Relaxed structures from a DFT study of the ligand transfer F* + AlCl(CH3)2 → CH3* + AlFCl(CH3), which hands CH3 to a top Sc atom (originally bonded to 5 F; already with 2 CH3 in place of as many F) on ScF3(100) at its fivefold site

They can include metastable forms and reference structures, such as a clean host or a free molecule. Learned potentials proposed many of the starting structures, and made any amorphous part.

A slab (C2F88H6Sc30), relaxed in r2SCAN+rVV10 with the first 35 atoms held:
126
Lattice="12.7155 0 0 0 12.7155 0 0 0 27.5" pbc="T T F"
F 8.837 1.39 6.002
F 1.21 3.934 6.002
F 6.298 6.477 6
F 11.379 9.02 6.001
F 3.749 11.561 6.002
Sc 8.912 1.263 7.825
Sc 1.282 3.806 7.824
Sc 6.368 6.349 7.822
Sc 11.455 8.892 7.823
Sc 3.825 11.435 7.824
F 10.866 0.598 7.906
F 0.639 1.844 7.917
F 3.237 3.141 7.907
F 5.725 4.387 7.915
F 8.323 5.684 7.906
F 10.812 6.931 7.918
F 0.694 8.227 7.902
F 3.183 9.474 7.919
F 5.78 10.771 7.904
F 8.268 12.017 7.918
F 4.487 0.663 8.087
F 6.963 1.904 8.101
F 9.573 3.205 8.089
F 12.049 4.447 8.099
F 1.943 5.748 8.091
F 4.419 6.989 8.096
F 7.029 8.292 8.088
F 9.506 9.533 8.1
F 12.117 10.835 8.087
F 1.877 12.076 8.102
Sc 0.005 0.001 8.293
Sc 5.091 2.544 8.293
Sc 10.177 5.087 8.293
Sc 2.548 7.63 8.292
Sc 7.634 10.173 8.293
F 8.963 1.16 10.04
F 1.343 3.69 9.963
F 6.437 6.179 9.959
F 11.516 8.806 9.996
F 3.903 11.304 9.966
F 12.631 0.114 10.21
F 5.011 2.709 10.204
F 10.05 5.279 10.19
F 2.469 7.79 10.205
F 7.58 10.336 10.208
F 6.977 8.256 11.844
Sc 1.287 3.812 11.911
F 12.067 4.427 11.942
Sc 6.363 6.348 11.903
Sc 3.819 11.442 11.917
F 1.896 12.041 11.913
F 4.423 0.651 11.966
F 6.97 1.871 12.016
F 9.534 3.204 11.991
F 1.885 5.74 11.962
F 4.439 6.958 11.977
Sc 11.448 8.893 11.954
F 9.529 9.496 12.044
Sc 8.906 1.245 12.065
F 12.066 10.801 12.107
F 10.841 0.636 12.237
F 0.676 1.912 12.202
F 3.183 3.216 12.196
F 5.759 4.449 12.226
Sc 10.175 5.072 12.178
F 8.276 5.738 12.248
F 10.845 6.973 12.155
F 0.641 8.283 12.22
F 3.212 9.531 12.225
F 5.717 10.821 12.216
Sc 5.098 2.534 12.262
Sc 2.55 7.627 12.261
Sc 7.618 10.138 12.271
F 8.291 12.031 12.3
Sc 0.02 12.711 12.276
F 8.876 1.503 14.035
F 1.182 4.024 13.978
F 6.304 6.574 13.964
F 3.69 11.65 13.975
F 11.353 8.863 14.059
F 5.072 2.451 14.214
F 10.356 5.084 14.183
F 2.595 7.472 14.214
F 7.534 9.707 14.178
F 0.251 12.594 14.215
F 8.193 11.895 15.619
F 10.837 0.615 15.811
H 9.129 3.232 15.762
Sc 1.321 3.877 15.885
Sc 6.354 6.367 15.866
Sc 3.77 11.486 15.889
F 8.35 5.949 16.021
Sc 11.449 8.987 15.979
F 3.168 9.59 16.025
F 0.627 2.045 16.1
F 3.17 3.238 16.076
F 5.915 4.459 16.078
Sc 10.282 5.323 16.126
F 0.591 8.269 16.08
F 5.615 10.79 16.086
Sc 8.858 0.972 16.191
F 6.974 1.754 16.183
F 4.486 6.907 16.225
F 9.546 9.469 16.197
Sc 12.7 0.075 16.338
F 4.389 0.603 16.31
Sc 5.133 2.524 16.347
F 12.184 4.632 16.278
F 1.93 5.701 16.334
Sc 2.556 7.661 16.348
Sc 7.562 10.112 16.295
F 12.074 10.797 16.329
F 6.898 8.164 16.431
F 1.935 12.068 16.358
F 10.886 7.169 16.703
C 9.519 3.39 16.781
H 10.365 2.744 17.02
H 8.722 3.325 17.52
F 7.572 10.308 18.114
F 12.58 0.294 18.151
F 5.055 2.771 18.163
F 2.518 7.834 18.17
C 9.069 0.455 18.29
H 9.333 12.116 18.434
H 8.125 0.611 18.827
H 9.841 1.042 18.8

A slab (AlC4ClF88H12Sc30), relaxed in r2SCAN+rVV10 with the first 35 atoms held:
136
Lattice="12.7155 0 0 0 12.7155 0 0 0 27.5" pbc="T T F"
F 8.837 1.39 6.002
F 1.21 3.934 6.002
F 6.298 6.477 6
F 11.379 9.02 6.001
F 3.749 11.561 6.002
Sc 8.912 1.263 7.825
Sc 1.282 3.806 7.824
Sc 6.368 6.349 7.822
Sc 11.455 8.892 7.823
Sc 3.825 11.435 7.824
F 10.866 0.598 7.906
F 0.639 1.844 7.917
F 3.237 3.141 7.907
F 5.725 4.387 7.915
F 8.323 5.684 7.906
F 10.812 6.931 7.918
F 0.694 8.227 7.902
F 3.183 9.474 7.919
F 5.78 10.771 7.904
F 8.268 12.017 7.918
F 4.487 0.663 8.087
F 6.963 1.904 8.101
F 9.573 3.205 8.089
F 12.049 4.447 8.099
F 1.943 5.748 8.091
F 4.419 6.989 8.096
F 7.029 8.292 8.088
F 9.506 9.533 8.1
F 12.117 10.835 8.087
F 1.877 12.076 8.102
Sc 0.005 0.001 8.293
Sc 5.091 2.544 8.293
Sc 10.177 5.087 8.293
Sc 2.548 7.63 8.292
Sc 7.634 10.173 8.293
F 8.961 1.168 10.039
F 1.358 3.691 9.969
F 6.424 6.186 10.002
F 11.517 8.811 9.992
F 3.89 11.282 9.962
F 12.637 0.112 10.212
F 5.009 2.764 10.194
F 10.052 5.277 10.189
F 2.474 7.798 10.203
F 7.567 10.336 10.203
F 4.442 0.651 11.851
Sc 1.285 3.818 11.918
F 12.08 4.448 11.922
F 6.996 8.251 11.882
Sc 11.448 8.899 11.95
Sc 3.823 11.446 11.908
F 1.906 12.064 11.935
F 6.972 1.892 12.016
F 9.559 3.198 11.996
F 1.902 5.737 11.98
Sc 6.363 6.346 11.977
F 4.439 6.974 11.997
F 9.539 9.525 12.024
Sc 8.911 1.25 12.062
F 12.087 10.803 12.111
F 10.836 0.625 12.239
F 0.66 1.921 12.199
Sc 5.091 2.529 12.207
F 3.179 3.198 12.202
Sc 10.18 5.076 12.18
F 10.825 6.987 12.154
F 0.635 8.274 12.198
F 3.196 9.553 12.245
F 5.712 10.816 12.213
Sc 0.021 0.001 12.279
F 5.737 4.431 12.277
F 8.28 5.709 12.267
Sc 2.552 7.637 12.254
Sc 7.622 10.142 12.263
F 8.275 12.048 12.28
F 8.869 1.499 14.037
F 1.194 3.99 14
F 6.306 6.54 14.015
F 3.741 11.749 13.97
F 11.354 8.877 14.054
F 4.969 2.232 14.166
F 10.46 5.059 14.169
F 2.558 7.526 14.2
F 7.575 9.782 14.172
F 0.237 12.621 14.225
H 9.191 3.222 15.708
F 8.225 11.91 15.656
F 5.822 4.366 15.752
F 10.846 0.643 15.871
Sc 1.317 3.899 15.914
F 8.389 5.951 15.86
Sc 3.793 11.511 15.877
Sc 6.356 6.321 15.991
Sc 11.46 9.002 15.974
F 3.191 9.629 15.987
F 6.949 1.751 16.115
F 0.66 2.051 16.131
F 3.191 3.234 16.144
Sc 10.281 5.34 16.101
F 0.604 8.308 16.083
F 5.639 10.855 16.083
Sc 8.87 0.992 16.199
Sc 5.134 2.511 16.153
F 4.456 6.901 16.158
F 9.566 9.494 16.222
F 12.19 4.621 16.319
F 1.915 5.742 16.252
Sc 2.576 7.693 16.321
F 6.893 8.193 16.307
Sc 7.575 10.11 16.294
F 12.088 10.817 16.323
F 1.96 12.097 16.349
Sc 0.004 0.086 16.351
F 4.388 0.637 16.424
F 10.903 7.179 16.683
C 9.499 3.407 16.75
H 10.32 2.77 17.08
H 8.647 3.39 17.428
F 5.312 2.928 18.109
F 2.542 7.877 18.145
F 7.559 10.304 18.115
F 12.611 0.28 18.169
C 8.935 0.515 18.32
H 3.078 5.137 18.255
Cl 6.513 5.779 18.477
H 9.363 12.233 18.48
H 7.927 0.485 18.753
H 9.53 1.213 18.919
C 3.277 4.698 19.236
H 2.636 3.817 19.356
Al 5.144 4.166 19.399
H 2.955 5.438 19.971
H 7.079 3.166 20.724
C 6.082 3.542 20.971
H 5.545 2.726 21.465
H 6.21 4.334 21.713

A slab (AlC4ClF88H12Sc30), relaxed in r2SCAN+rVV10 with the first 35 atoms held:
136
Lattice="12.7155 0 0 0 12.7155 0 0 0 27.5" pbc="T T F"
F 8.837 1.39 6.002
F 1.21 3.934 6.002
F 6.298 6.477 6
F 11.379 9.02 6.001
F 3.749 11.561 6.002
Sc 8.912 1.263 7.825
Sc 1.282 3.806 7.824
Sc 6.368 6.349 7.822
Sc 11.455 8.892 7.823
Sc 3.825 11.435 7.824
F 10.866 0.598 7.906
F 0.639 1.844 7.917
F 3.237 3.141 7.907
F 5.725 4.387 7.915
F 8.323 5.684 7.906
F 10.812 6.931 7.918
F 0.694 8.227 7.902
F 3.183 9.474 7.919
F 5.78 10.771 7.904
F 8.268 12.017 7.918
F 4.487 0.663 8.087
F 6.963 1.904 8.101
F 9.573 3.205 8.089
F 12.049 4.447 8.099
F 1.943 5.748 8.091
F 4.419 6.989 8.096
F 7.029 8.292 8.088
F 9.506 9.533 8.1
F 12.117 10.835 8.087
F 1.877 12.076 8.102
Sc 0.005 0.001 8.293
Sc 5.091 2.544 8.293
Sc 10.177 5.087 8.293
Sc 2.548 7.63 8.292
Sc 7.634 10.173 8.293
F 3.908 11.332 9.948
F 8.979 1.177 10.047
F 1.375 3.759 10
F 6.393 6.2 10.008
F 11.495 8.839 9.989
F 12.612 0.068 10.21
F 4.974 2.773 10.19
F 10.077 5.233 10.193
F 2.488 7.684 10.205
F 7.578 10.326 10.206
F 4.448 0.653 11.88
F 6.987 1.926 11.945
F 7.001 8.254 11.892
Sc 11.446 8.905 11.948
Sc 3.822 11.453 11.895
F 1.91 12.081 11.945
Sc 1.29 3.818 11.968
F 12.094 4.491 11.963
Sc 6.368 6.349 11.984
Sc 8.908 1.256 12.073
F 0.645 1.916 12.098
F 9.596 3.193 12.063
F 4.45 6.985 12.103
F 10.795 7.005 12.123
F 0.624 8.25 12.122
F 9.543 9.549 12.064
F 3.194 9.556 12.052
Sc 5.101 2.535 12.193
Sc 10.188 5.086 12.19
F 1.932 5.731 12.17
F 8.279 5.69 12.2
F 5.71 10.819 12.208
F 12.102 10.799 12.154
Sc 0.019 0.008 12.277
F 10.826 0.612 12.265
F 3.186 3.185 12.258
F 5.722 4.443 12.285
Sc 2.55 7.654 12.251
Sc 7.617 10.149 12.267
F 8.256 12.057 12.279
F 1.079 3.807 14.031
F 6.446 6.495 14.035
F 3.709 11.594 13.979
F 8.802 1.478 14.055
F 5.128 2.15 14.136
F 11.409 8.827 14.058
F 10.371 5.175 14.198
F 2.529 7.949 14.175
F 7.551 9.783 14.18
F 0.251 12.699 14.223
H 9.5 3.135 15.663
F 1.876 5.836 15.738
F 8.287 11.881 15.714
F 3.249 3.246 15.849
F 5.89 4.333 15.771
F 10.854 0.669 15.886
F 4.424 6.92 15.889
Sc 3.795 11.49 15.898
Sc 1.348 3.93 15.959
Sc 6.319 6.31 16.001
Sc 11.463 9.02 15.974
Sc 5.142 2.487 16.103
Sc 10.291 5.36 16.146
F 8.353 5.933 16.123
F 5.665 10.882 16.069
Sc 8.879 0.991 16.233
F 6.95 1.732 16.224
F 0.694 2.074 16.24
F 0.622 8.399 16.204
F 9.55 9.444 16.193
Sc 0.016 0.117 16.347
F 12.209 4.676 16.347
Sc 2.567 7.698 16.256
F 6.844 8.18 16.347
F 3.241 9.64 16.32
Sc 7.573 10.088 16.295
F 12.044 10.859 16.258
F 1.953 12.086 16.313
F 4.365 0.628 16.398
C 9.589 3.377 16.736
F 10.935 7.199 16.712
H 10.337 2.77 17.245
H 8.622 3.375 17.236
H 2.574 4.983 17.634
F 5.023 2.914 18.081
F 2.567 7.345 18.068
F 7.569 10.255 18.123
F 12.633 0.202 18.179
H 2.205 3.27 18.223
C 8.909 0.635 18.381
C 2.505 4.296 18.48
Cl 5.757 5.846 18.497
H 8.376 12.435 18.657
H 9.937 0.537 18.754
H 8.446 1.46 18.936
Al 4.365 4.164 19.171
H 1.788 4.716 19.184
C 4.786 3.79 21.018
H 5.845 3.562 21.153
H 4.216 2.937 21.397
H 4.555 4.642 21.663

A slab (AlC4ClF88H12Sc30), relaxed in r2SCAN+rVV10 with the first 35 atoms held:
136
Lattice="12.7155 0 0 0 12.7155 0 0 0 27.5" pbc="T T F"
F 8.837 1.39 6.002
F 1.21 3.934 6.002
F 6.298 6.477 6
F 11.379 9.02 6.001
F 3.749 11.561 6.002
Sc 8.912 1.263 7.825
Sc 1.282 3.806 7.824
Sc 6.368 6.349 7.822
Sc 11.455 8.892 7.823
Sc 3.825 11.435 7.824
F 10.866 0.598 7.906
F 0.639 1.844 7.917
F 3.237 3.141 7.907
F 5.725 4.387 7.915
F 8.323 5.684 7.906
F 10.812 6.931 7.918
F 0.694 8.227 7.902
F 3.183 9.474 7.919
F 5.78 10.771 7.904
F 8.268 12.017 7.918
F 4.487 0.663 8.087
F 6.963 1.904 8.101
F 9.573 3.205 8.089
F 12.049 4.447 8.099
F 1.943 5.748 8.091
F 4.419 6.989 8.096
F 7.029 8.292 8.088
F 9.506 9.533 8.1
F 12.117 10.835 8.087
F 1.877 12.076 8.102
Sc 0.005 0.001 8.293
Sc 5.091 2.544 8.293
Sc 10.177 5.087 8.293
Sc 2.548 7.63 8.292
Sc 7.634 10.173 8.293
F 8.945 1.155 10.043
F 1.367 3.741 9.956
F 6.448 6.176 9.956
F 11.485 8.846 10.039
F 3.869 11.325 9.969
F 12.643 0.053 10.21
F 5.016 2.704 10.206
F 10.009 5.261 10.187
F 2.479 7.767 10.206
F 7.639 10.335 10.205
F 6.986 8.258 11.834
Sc 1.278 3.82 11.906
F 12.058 4.426 11.906
Sc 6.363 6.345 11.898
F 4.438 6.946 11.945
Sc 3.82 11.445 11.923
F 4.393 0.661 11.983
F 6.953 1.855 12.038
F 9.504 3.203 12.004
F 1.872 5.746 12.04
Sc 11.458 8.894 12.027
F 1.897 12.019 12.009
Sc 8.896 1.247 12.066
F 0.682 1.913 12.06
F 10.84 6.964 12.138
F 5.735 10.841 12.105
F 10.832 0.654 12.214
F 3.183 3.241 12.189
F 5.773 4.446 12.233
Sc 10.169 5.072 12.177
F 0.667 8.303 12.181
F 3.243 9.53 12.218
F 9.52 9.491 12.16
Sc 7.617 10.142 12.234
F 12.053 10.82 12.2
Sc 0.012 0.013 12.273
Sc 5.085 2.54 12.263
F 8.27 5.749 12.283
Sc 2.559 7.633 12.268
F 8.291 12.025 12.305
F 6.233 6.619 13.946
F 8.868 1.445 14.049
F 1.135 3.903 13.985
F 3.871 11.58 14.007
F 11.45 8.763 14.088
F 0.273 0.171 14.198
F 5.033 2.454 14.215
F 10.4 4.984 14.164
F 2.623 7.528 14.225
F 7.318 9.767 14.17
F 8.273 11.856 15.62
H 9.202 3.189 15.76
F 8.343 5.953 15.791
Sc 6.349 6.358 15.836
Sc 1.298 3.874 15.9
F 9.469 9.358 15.877
F 12.049 10.909 15.859
Sc 3.827 11.476 15.925
F 10.84 0.74 15.955
F 6.943 1.725 16.12
F 3.176 3.292 16.103
F 5.944 4.449 16.055
Sc 10.257 5.306 16.094
Sc 11.473 9.036 16.068
F 3.309 9.57 16.094
Sc 8.838 1.001 16.212
F 4.48 6.856 16.219
F 0.657 8.395 16.156
Sc 7.606 10.078 16.153
Sc 0.004 0.076 16.308
F 4.378 0.614 16.345
F 0.692 2.045 16.301
Sc 5.121 2.538 16.343
F 12.139 4.549 16.288
F 1.859 5.729 16.285
F 5.72 10.858 16.339
F 1.967 12.029 16.26
Sc 2.561 7.667 16.366
F 6.854 8.194 16.407
F 10.952 7.111 16.529
C 9.43 3.404 16.819
H 10.231 2.783 17.222
H 8.528 3.4 17.428
H 8.762 7.068 17.841
F 8.063 9.98 18.114
F 12.607 12.698 18.134
F 5.124 2.782 18.161
F 2.625 7.759 18.193
C 8.779 0.357 18.298
Cl 11.164 9.582 18.533
H 9.579 12.355 18.517
H 7.827 12.607 18.581
C 8.767 7.205 18.925
H 8.924 1.204 18.979
H 9.553 6.572 19.349
H 7.812 6.838 19.316
Al 9.073 9.104 19.318
C 8.88 9.966 21.037
H 9.069 11.04 20.962
H 7.873 9.84 21.444
H 9.578 9.563 21.775

A slab (C3F87H9Sc30), relaxed in r2SCAN+rVV10 with the first 35 atoms held:
129
Lattice="12.7155 0 0 0 12.7155 0 0 0 27.5" pbc="T T F"
F 8.837 1.39 6.002
F 1.21 3.934 6.002
F 6.298 6.477 6
F 11.379 9.02 6.001
F 3.749 11.561 6.002
Sc 8.912 1.263 7.825
Sc 1.282 3.806 7.824
Sc 6.368 6.349 7.822
Sc 11.455 8.892 7.823
Sc 3.825 11.435 7.824
F 10.866 0.598 7.906
F 0.639 1.844 7.917
F 3.237 3.141 7.907
F 5.725 4.387 7.915
F 8.323 5.684 7.906
F 10.812 6.931 7.918
F 0.694 8.227 7.902
F 3.183 9.474 7.919
F 5.78 10.771 7.904
F 8.268 12.017 7.918
F 4.487 0.663 8.087
F 6.963 1.904 8.101
F 9.573 3.205 8.089
F 12.049 4.447 8.099
F 1.943 5.748 8.091
F 4.419 6.989 8.096
F 7.029 8.292 8.088
F 9.506 9.533 8.1
F 12.117 10.835 8.087
F 1.877 12.076 8.102
Sc 0.005 0.001 8.293
Sc 5.091 2.544 8.293
Sc 10.177 5.087 8.293
Sc 2.548 7.63 8.292
Sc 7.634 10.173 8.293
F 1.343 3.703 9.972
F 6.436 6.186 9.967
F 11.501 8.797 9.997
F 3.916 11.338 9.956
F 8.997 1.156 10.054
F 12.59 0.128 10.206
F 5.021 2.694 10.206
F 10.007 5.282 10.188
F 2.469 7.762 10.203
F 7.582 10.331 10.21
F 12.089 4.514 11.834
F 7.001 1.957 11.871
Sc 1.291 3.814 11.943
Sc 6.38 6.349 11.911
F 7.062 8.238 11.879
Sc 3.809 11.445 11.902
F 1.914 12.128 11.883
F 9.615 3.178 12.046
F 1.997 5.712 11.993
F 4.487 7.043 12.003
Sc 11.453 8.899 11.954
F 4.499 0.628 12.059
Sc 8.893 1.259 12.071
F 3.175 3.1 12.116
F 3.141 9.555 12.143
F 9.551 9.571 12.074
F 12.13 10.787 12.058
F 0.602 1.929 12.203
Sc 5.117 2.541 12.248
F 5.679 4.48 12.25
Sc 10.199 5.074 12.172
F 8.265 5.658 12.248
F 10.769 7.01 12.184
F 0.621 8.209 12.21
F 5.69 10.76 12.199
Sc 0.008 0.005 12.26
F 10.8 0.579 12.3
Sc 2.56 7.626 12.256
Sc 7.617 10.152 12.271
F 8.221 12.067 12.301
F 1.021 4.06 13.954
F 6.384 6.563 13.977
F 3.627 11.543 13.956
F 8.731 1.515 14.074
F 11.395 8.93 14.063
F 5.603 2.335 14.183
F 10.437 5.062 14.175
F 2.628 7.571 14.21
F 7.518 9.805 14.201
F 0.24 12.532 14.195
F 3.386 3.439 14.765
F 10.801 0.734 15.743
F 7.996 12.052 15.658
H 9.132 3.295 15.805
Sc 1.687 3.797 15.811
F 0.847 1.996 15.906
Sc 6.469 6.405 15.877
Sc 3.713 11.51 15.867
F 4.188 0.744 15.995
Sc 4.883 2.664 16.039
F 8.44 5.886 16.045
Sc 11.477 9.05 15.981
F 5.773 4.545 16.132
Sc 10.509 5.282 16.112
F 0.619 8.318 16.119
F 3.173 9.616 16.078
Sc 8.808 1.064 16.211
F 2.117 5.692 16.211
F 4.606 7.038 16.215
F 9.57 9.603 16.195
F 5.573 10.89 16.173
Sc 12.682 0.164 16.278
F 12.376 4.591 16.277
Sc 2.612 7.664 16.337
Sc 7.557 10.196 16.307
F 7.023 8.206 16.411
F 12.064 10.872 16.363
F 1.894 12.052 16.407
F 10.901 7.203 16.633
C 9.594 3.406 16.799
H 10.398 2.7 17.008
F 3.209 3.171 17.13
C 6.571 1.93 17.37
H 8.846 3.461 17.586
H 5.761 1.291 17.77
H 7.416 1.497 17.931
H 6.463 2.908 17.874
H 9.954 12.032 17.961
F 12.566 0.539 18.07
F 7.535 10.349 18.133
C 9.342 0.206 18.16
F 2.557 7.751 18.169
H 9.979 0.88 18.743
H 8.523 12.585 18.802

A slab (AlC4ClF88H12Sc30), relaxed in r2SCAN+rVV10 with the first 35 atoms held:
136
Lattice="12.7155 0 0 0 12.7155 0 0 0 27.5" pbc="T T F"
F 8.837 1.39 6.002
F 1.21 3.934 6.002
F 6.298 6.477 6
F 11.379 9.02 6.001
F 3.749 11.561 6.002
Sc 8.912 1.263 7.825
Sc 1.282 3.806 7.824
Sc 6.368 6.349 7.822
Sc 11.455 8.892 7.823
Sc 3.825 11.435 7.824
F 10.866 0.598 7.906
F 0.639 1.844 7.917
F 3.237 3.141 7.907
F 5.725 4.387 7.915
F 8.323 5.684 7.906
F 10.812 6.931 7.918
F 0.694 8.227 7.902
F 3.183 9.474 7.919
F 5.78 10.771 7.904
F 8.268 12.017 7.918
F 4.487 0.663 8.087
F 6.963 1.904 8.101
F 9.573 3.205 8.089
F 12.049 4.447 8.099
F 1.943 5.748 8.091
F 4.419 6.989 8.096
F 7.029 8.292 8.088
F 9.506 9.533 8.1
F 12.117 10.835 8.087
F 1.877 12.076 8.102
Sc 0.005 0.001 8.293
Sc 5.091 2.544 8.293
Sc 10.177 5.087 8.293
Sc 2.548 7.63 8.292
Sc 7.634 10.173 8.293
F 3.912 11.333 9.947
F 8.981 1.176 10.047
F 1.376 3.76 10.001
F 6.396 6.2 10.009
F 11.499 8.838 9.989
F 12.609 0.068 10.21
F 4.971 2.774 10.189
F 10.073 5.234 10.193
F 2.481 7.683 10.205
F 7.573 10.327 10.206
F 4.438 0.655 11.881
F 6.983 1.916 11.941
F 6.991 8.256 11.895
Sc 11.445 8.905 11.948
Sc 3.821 11.452 11.894
F 1.906 12.071 11.938
Sc 1.291 3.818 11.969
F 12.091 4.481 11.961
Sc 6.368 6.349 11.985
F 3.202 9.551 12.048
Sc 8.908 1.256 12.073
F 0.655 1.912 12.097
F 9.586 3.196 12.062
F 4.446 6.976 12.098
F 10.805 7.001 12.122
F 0.626 8.259 12.132
F 9.539 9.541 12.054
Sc 5.101 2.534 12.191
Sc 10.188 5.085 12.19
F 1.922 5.734 12.172
F 8.282 5.7 12.207
F 5.712 10.827 12.214
F 12.093 10.802 12.157
Sc 0.019 0.008 12.276
F 10.828 0.62 12.267
F 3.189 3.193 12.26
F 5.733 4.438 12.285
Sc 2.55 7.654 12.251
Sc 7.616 10.15 12.267
F 8.264 12.054 12.28
F 1.079 3.806 14.033
F 6.436 6.495 14.038
F 3.697 11.591 13.976
F 8.8 1.479 14.054
F 5.132 2.147 14.133
F 11.393 8.829 14.057
F 10.376 5.17 14.197
F 2.542 7.948 14.175
F 7.561 9.781 14.18
F 0.256 12.701 14.222
H 9.409 3.165 15.668
F 1.869 5.839 15.739
F 8.294 11.88 15.719
F 3.252 3.249 15.844
F 5.897 4.329 15.772
F 10.857 0.682 15.88
F 4.421 6.911 15.906
Sc 3.792 11.489 15.895
Sc 1.351 3.931 15.961
Sc 6.319 6.308 16.006
Sc 11.459 9.022 15.973
F 5.665 10.885 16.05
Sc 5.144 2.485 16.099
Sc 10.293 5.361 16.144
F 8.356 5.944 16.118
Sc 8.881 0.993 16.234
F 6.949 1.721 16.223
F 0.702 2.073 16.245
F 0.622 8.409 16.188
F 9.546 9.441 16.209
Sc 0.015 0.118 16.345
Sc 2.565 7.699 16.256
F 3.246 9.638 16.324
Sc 7.57 10.089 16.294
F 12.034 10.865 16.25
F 1.949 12.08 16.315
F 4.359 0.629 16.391
F 12.208 4.668 16.351
F 6.837 8.182 16.35
C 9.566 3.388 16.737
F 10.941 7.199 16.71
H 10.338 2.769 17.193
H 8.63 3.386 17.293
H 2.597 4.98 17.633
F 5.028 2.902 18.076
F 2.542 7.356 18.069
F 7.551 10.271 18.121
F 12.626 0.196 18.176
H 2.216 3.272 18.223
C 8.933 0.65 18.385
C 2.521 4.296 18.481
Cl 5.77 5.831 18.504
H 8.46 12.419 18.67
H 9.966 0.623 18.755
H 8.416 1.447 18.935
Al 4.379 4.146 19.176
H 1.803 4.722 19.18
C 4.815 3.744 21.012
H 5.84 3.376 21.106
H 4.155 2.977 21.426
H 4.729 4.622 21.657
